Calculated properties

[DFT (PBEsol)] MoTiCN [P4/mmm, tetragonal]: mean density of states in a window of roughly ±0.2 eV centred on E_F = 0.505 states/eV per atom, ⟨v_F⟩ = 6.174 10⁵ m/s, VRH shear modulus G = 158.2 GPa, modulus of elasticity (Hill average) = 408.0 GPa, elastic constant C11 = 478.1 GPa, elastic constant C12 = 348.8 GPa
[rMS-RPBEl] TaNi4Al5 [P4/mmm], +1% biaxial strain in the (001) plane: mean atomic volume = 12.9 Å3/atom